DFT results

According to r2SCAN, aluminum impurity at the Σ5 (210)[001] symmetric tilt boundary in fcc copper (substituting for Cu, 1.17 solute atoms per nm²) has a minimum Al-Cu distance of 2.63 Å, a QTAIM (Bader) atomic charge of the Al solute of 1.43 e and an increase in normal expansion over the pure, solute-free grain boundary of 0.04 Å.